Simulation summary

Within r2SCAN meta-GGA, delta-AuSn [P63/mmc] (-2.4% biaxial strain in the (0001) plane) (remark: without LO-TO splitting) is found to have a highest Γ-point phonon frequency of 145 cm-1. Within r2SCAN+rVV10, CuSnSeS<sub>2</sub> [C2/m, monoclinic] (lattice fixed to that of PdSnSeS<sub>2</sub>) (remark: without LO-TO splitting) is found to have a highest Γ-point phonon frequency of 365 cm-1. MgY<sub>3</sub>C [Pm-3m, cubic] was studied in PET-OMAD-S (machine-learned potential) (remark: without LO-TO splitting), where its highest Γ-point phonon frequency equals 280 cm-1. Within SevenNet-l3i5 (machine-learned potential), LaYCN2O2 [P3m1] (at 20 GPa) (remark: without LO-TO splitting) is found to have a highest Γ-point phonon frequency of 2325 cm-1. Ti<sub>2</sub>Pt<sub>2</sub>GeSi [R3m, rhombohedral] (ε<sub>biax</sub> = -1% in the (0001) plane) was studied in GGA-PBEsol (remark: without LO-TO splitting), where its highest Γ-point phonon frequency equals 333 cm-1. Within GGA-PBEsol, In<sub>2</sub>AsN [P4/mmm, tetragonal] (remark: without LO-TO splitting) is found to have a highest Γ-point phonon frequency of 256 cm-1. LaAlO<sub>3</sub> [Imma, orthorhombic] was studied in PET-OMAD-S (machine-learned potential) (remark: without LO-TO splitting), where its highest Γ-point phonon frequency equals 732 cm-1. Be<sub>2</sub>ZnHgS<sub>4</sub> [P-42m, tetragonal] was studied in r2SCAN meta-GGA (remark: without LO-TO splitting), where its highest Γ-point phonon frequency equals 536 cm-1. SnGe<sub>4</sub>SSe<sub>4</sub> [R3m, rhombohedral] was studied in PET-OMat-S (machine-learned potential) (remark: without LO-TO splitting), where its highest Γ-point phonon frequency equals 248 cm-1. Within SG4, KCu<sub>2</sub>As<sub>2</sub> [I4/mmm, tetragonal] (remark: without LO-TO splitting) is found to have a highest Γ-point phonon frequency of 204 cm-1. Within HSE06 hybrid DFT, AuAgIn<sub>4</sub> [P4/mmm, tetragonal] (remark: without LO-TO splitting) is found to have a highest Γ-point phonon frequency of 145 cm-1. InAl<sub>4</sub>Sb<sub>5</sub> [Cm, monoclinic] was studied in r2SCAN meta-GGA (remark: without LO-TO splitting), where its highest Γ-point phonon frequency equals 319 cm-1. Within r2SCAN meta-GGA, BaCaLi<sub>2</sub>P<sub>2</sub> [P-3m1, trigonal] (remark: without LO-TO splitting) is found to have a highest Γ-point phonon frequency of 409 cm-1. Mg<sub>2</sub>CuGaSe<sub>4</sub> [I-42m, tetragonal] was studied in GGA-PBEsol (remark: without LO-TO splitting), where its highest Γ-point phonon frequency equals 302 cm-1. Within GGA-PBEsol, Ta<sub>2</sub>AuSi [P4/mmm, tetragonal] (remark: without LO-TO splitting) is found to have a highest Γ-point phonon frequency of 380 cm-1. LiVCoAl [F-43m, cubic] (ε<sub>biax</sub> = +2.4% in the (001) plane) was studied in PET-OMat-S (machine-learned potential) (remark: without LO-TO splitting), where its highest Γ-point phonon frequency equals 494 cm-1. Pb2Ge3 [Imma] was studied in GGA-PBEsol (remark: without LO-TO splitting), where its highest Γ-point phonon frequency equals 228 cm-1. LaCu<sub>2</sub>Ni<sub>3</sub> [P6/mmm, hexagonal] was studied in r2SCAN meta-GGA (remark: without LO-TO splitting), where its highest Γ-point phonon frequency equals 291 cm-1. SrPd<sub>2</sub>In [P6<sub>3</sub>/mmc, hexagonal] (uniaxial strain ε = -1% along [11-20]) was studied in r2SCAN meta-GGA (remark: without LO-TO splitting), where its highest Γ-point phonon frequency equals 188 cm-1. Within GGA-PBEsol, Sr<sub>3</sub>PbSe<sub>4</sub> [P4/mmm, tetragonal] (remark: without LO-TO splitting) is found to have a highest Γ-point phonon frequency of 156 cm-1. YAg<sub>2</sub>Si<sub>2</sub> [I4/mmm, tetragonal] was studied in PET-OMat-S (machine-learned potential) (remark: without LO-TO splitting), where its highest Γ-point phonon frequency equals 462 cm-1. Within r2SCAN meta-GGA, SnGeSiO<sub>6</sub> [P312, trigonal] (ε<sub>biax</sub> = -4.5% in the (0001) plane) (remark: without LO-TO splitting) is found to have a highest Γ-point phonon frequency of 846 cm-1. Within PET-OMat-S (machine-learned potential), TiPd<sub>7</sub> [Fm-3m, cubic] (ε<sub>biax</sub> = +3% in the (001) plane) (remark: without LO-TO splitting) is found to have a highest Γ-point phonon frequency of 215 cm-1. In<sub>2</sub>C<sub>3</sub>N<sub>6</sub> [C2/m, monoclinic] (lattice fixed to that of Y<sub>2</sub>C<sub>3</sub>N<sub>6</sub>) was studied in r2SCAN meta-GGA (remark: without LO-TO splitting), where its highest Γ-point phonon frequency equals 2033 cm-1.